First-principles data

[DFT (PBEsol)] WAlO4 (C2/m), Bi substituting for Al, 1 in 8: theoretical HOMO-LUMO gap = 0.629 eV
[HSE06+D3(BJ)] rhombohedral SbP (R3m), neutral phosphorus vacancy, 32-atom simulation cell: theoretical HOMO-LUMO gap = 0.000 eV
[r²SCAN+rVV10] monoclinic ordered In0.875Al0.125P0.25Sb0.75 (Pm), phosphorus-site selenium (next to 4 In), 1 in every 4 substituted: theoretical HOMO-LUMO gap = 0.000 eV
[hybrid DFT (HSE06)] stannite Cu2CdSiTe4 (I-42m), Ge substituting for Te, 25% Ge: theoretical HOMO-LUMO gap = 0.000 eV
[DFT (r2SCAN)] trigonal cesium gallium bismuth hydride (CsGaBiH) (P3m1), neutral gallium vacancy, 36-atom simulation cell: theoretical HOMO-LUMO gap = 0.000 eV
[DFT (PBEsol)] orthorhombic ordered HgS0.125Te0.875 (Fmm2), neutral oxygen interstitial, 32-atom simulation cell: theoretical HOMO-LUMO gap = 0.000 eV
[r²SCAN+D3(BJ)] trigonal tantalum niobium vanadium nitride (Ta3Nb2V2N7) (P3m1), tantalum-site bismuth (site 3 of 3), with 8.33% bismuth: theoretical HOMO-LUMO gap = 0.000 eV
[mBEEF] monoclinic Sn4Ge3Si5 (Pm): theoretical HOMO-LUMO gap = 0.000 eV
[BLYP] orthorhombic intermetallic CrAl (Pnma), neutral chromium vacancy (next to 8 Al and 6 Cr), 32-atom simulation cell (remark: doubtful: the moment doesn't fit the electron count, so bands are partly filled on this k-mesh): theoretical HOMO-LUMO gap = 0.000 eV
[hybrid DFT (HSE06)] triclinic ordered In0.25Ga0.75As0.125Sb0.875 (P1), indium-site magnesium (site 2 of 2), 1 in every 6 substituted: theoretical HOMO-LUMO gap = 0.000 eV
[hybrid DFT (HSE06)] trigonal cesium sodium manganese hydride (Cs2NaMnH6) (P-3m1), neutral hydrogen vacancy, 30-atom simulation cell: theoretical HOMO-LUMO gap = 1.976 eV, total magnetization of the cell = 9 μ_B, largest local spin magnetic moment μ_spin = 3.808 μ_B
[DD-r²SCANH] Mg2Cd4SeTe5 (P3m1), neutral Cd-on-Te antisite (site 2 of 5), 48-atom cell (remark: doubtful: the k-points may have missed a band edge, or a crossing of bands): theoretical HOMO-LUMO gap = 0.334 eV
[DFT (r2SCAN)] In6AsSb5 (C2), neutral Sb vacancy (site 3 of 5), 36-atom cell: theoretical HOMO-LUMO gap = 0.000 eV
[SCAN+rVV10] Ge6SSe2Te3 (P1), neutral Se-on-Ge antisite (next to 1 S, 4 Se and 1 Te), 24-atom cell: theoretical HOMO-LUMO gap = 0.000 eV
[HISS] HgZnC4N4S4 (P1), neutral N vacancy, 28-atom cell: theoretical HOMO-LUMO gap = 1.766 eV, total magnetization of the cell = 1 μ_B, largest local spin magnetic moment μ_spin = 0.347 μ_B
[DFT (r2SCAN)] trigonal AuAcAsH (P3m1), gold-site nickel, 1 in every 8 substituted: theoretical HOMO-LUMO gap = 0.000 eV
[rVV10] hexagonal GeSb4Te7 (P-3m1), germanium-site zinc, 1 in every 4 substituted: theoretical HOMO-LUMO gap = 0.029 eV
[HSE06+D3(BJ)] rhombohedral ordered Mg0.5Cd0.5I2 (R-3m), cadmium-site aluminum, 1 in every 4 substituted (remark: doubtful: the k-mesh, or the interpolation on it, may be too coarse): theoretical HOMO-LUMO gap = 0.000 eV, total magnetization of the cell = 0.500 μ_B, largest local spin magnetic moment μ_spin = 0.148 μ_B
[r²SCAN+rVV10] monoclinic ordered MoS0.75Se0.5Te0.75 (Pm), neutral molybdenum vacancy (next to 4 S and 2 Te), 24-atom simulation cell: theoretical HOMO-LUMO gap = 0.116 eV
[DD-r²SCANH] rhombohedral cesium potassium mercury arsenide (Cs2K2HgAs2) (R-3m), neutral mercury vacancy, 28-atom simulation cell: theoretical HOMO-LUMO gap = 1.141 eV
[hybrid DFT (HSE06)] In2S3 (Cm), neutral In vacancy, 35-atom cell: theoretical HOMO-LUMO gap = 1.022 eV, total magnetization of the cell = 1 μ_B, largest local spin magnetic moment μ_spin = 0.413 μ_B
[OFR2] Sn3GeSi2N8 (R3m), P substituting for N (next to 2 Si and 2 Sn), 1 in 16: theoretical HOMO-LUMO gap = 0.000 eV
[hybrid DFT (HSE06)] SnGe10Si (P3m1), neutral Sn vacancy, 48-atom cell: theoretical HOMO-LUMO gap = 0.000 eV
[DFT (PBEsol)] B-Nb2O5, niobium-site scandium, 1 in every 8 substituted: theoretical HOMO-LUMO gap = 0.000 eV
[hybrid DFT (HSE06)] rhombohedral nickel tin oxide (NiSnO3) (R3c), nickel-site copper, 1 in every 8 substituted: theoretical HOMO-LUMO gap = 2.480 eV, total magnetization of the cell = 1 μ_B, largest local spin magnetic moment μ_spin = 1.699 μ_B
[RS-DDH] orthorhombic ScNaP2S6 (Fdd2), sulfur-site iodine (site 2 of 3), 1 in every 24 substituted: theoretical HOMO-LUMO gap = 1.980 eV, total magnetization of the cell = 1 μ_B, largest local spin magnetic moment μ_spin = 0.227 μ_B
[r²SCANh] orthorhombic CuSiO3 (Pmma), copper-site iron, 1 in every 8 substituted (remark: not the ground state): theoretical HOMO-LUMO gap = 1.041 eV, total magnetization of the cell = 11 μ_B, largest local spin magnetic moment μ_spin = 3.679 μ_B
[DFT (PBEsol)] Ga8N7P (Cm), neutral Ga vacancy (site 3 of 6), 32-atom cell: theoretical HOMO-LUMO gap = 0.000 eV
[DD-RSH-CAM] monoclinic potassium sodium indium iodide (K2NaInI4) (P2/m), neutral iodine antisite on the indium site, 32-atom simulation cell: theoretical HOMO-LUMO gap = 2.647 eV
[hybrid DFT (HSE06)] tetragonal Y2Ba2Ge2O (I4/mmm), oxygen-site nitrogen, 1 in every 5 substituted: theoretical HOMO-LUMO gap = 0.000 eV
[DFT (PBEsol)] monoclinic GaB2P3 (Cm): theoretical HOMO-LUMO gap = 0.129 eV
[DFT (r2SCAN)] trigonal ordered In0.25Al0.75As0.875Sb0.125 (P3m1), aluminum-site germanium (site 1 of 6), 1 in every 18 substituted: theoretical HOMO-LUMO gap = 0.000 eV